Computed values

Crystal & Space group & Case & Method & Remark & Theoretical band gap [eV] & experiment \\
\hline
orthorhombic Ga$_{3}$PAs$_{2}$ & Imm2, No. 44 & - & HSE06 & - & 1.53 & - \\
SiS2 & - & sheet & r²SCAN & - & 3.83 & - \\
HfTiSi2 & Pmn21 & (100) surface, 7.4 Å film & vdW-DF-cx & - & 0.00 & - \\
strontianite (strontium carbonate) & Pnma, No. 62 & (001) slab, 4.3 Å film & PBE & - & 3.61 & - \\
monoclinic Sn$_{2}$GeSe$_{6}$ & C2/m, No. 12 & 2D form, 1 layer & rev-vdW-DF2 & - & 0.32 & - \\
rock-salt BaO & Fm-3m & (001) surface, 14.0 Å film & HSE06@PBE & - & 3.34 & bulk BaO (rocksalt, Fm-3m): band gap 4.0 eV \\
rhombohedral Al$_{2}$SeS & R3m, No. 160 & 2D form, 1 layer & PBEsol+D3 & - & 1.99 & - \\
hexagonal In$_{3}$Cd & P6$_{3}$/mmc, No. 194 & - & PBE & - & 0.00 & - \\
monoclinic Ti$_{2}$ZrHfGe$_{2}$Si$_{6}$ & C2, No. 5 & - & r²SCAN & - & 0.00 & - \\
SnSb2Te4 & R-3m & sheet, 1 layer & r2SCAN+rVV10 & - & 0.78 & - \\
In2SeS & R3m & sheet, 1 layer & r2SCAN+D3(BJ) & - & 2.15 & - \\
(10$\bar{1}$0) trigonal Ni$_{2}$MgO$_{3}$ surface & P$\bar{3}$m1, No. 164 & 5.1 Å film & PW91 & - & 0.00 & - \\
rhombohedral Hf$_{3}$SiO$_{8}$ & R$\bar{3}$, No. 148 & - & PBE & - & 3.14 & - \\
rhombohedral AlCoO$_{3}$ & R$\bar{3}$, No. 148 & - & PBEsol & - & 1.17 & - \\
tetragonal GaAlLa$_{12}$As$_{2}$ & I4/mmm, No. 139 & - & RPBE+D3 & - & 0.00 & - \\
(010) monoclinic PbSnSTe surface & Cm, No. 8 & 4.4 Å film & HSE06 & - & 1.81 & - \\
HfSeS & Cm & - & HSE06 & - & 1.27 & - \\
trigonal potassium hexafluorotitanate & P$\bar{3}$m1, No. 164 & - & r2SCANh & - & 6.59 & - \\
FeRu & Fd-3m & (001) surface, 3.7 Å film & PBEsol & not the ground state & 0.00 & - \\
M'-type lutetium tantalate & - & - & HSE06 & - & 5.68 & - \\
rhombohedral Ga$_{3}$CaSr$_{2}$Ge$_{3}$H$_{3}$ & R3, No. 146 & - & PBEsol & - & 0.37 & - \\
(100) tetragonal aluminum tantalate surface & I$\bar{4}$m2, No. 119 & 7.6 Å film & HSE06@PBE & - & 5.05 & - \\
(001) orthorhombic cesium strontium bromide surface & Pnma, No. 62 & 8.1 Å film & PBEsol & - & 4.17 & - \\
Ti$_{2}$SiGe & - & slab model of the (100) surface, about 7 Å thick (on the ordered crystal's own axes), with Pt for the outermost Ti & LDA & - & 0.00 & - \\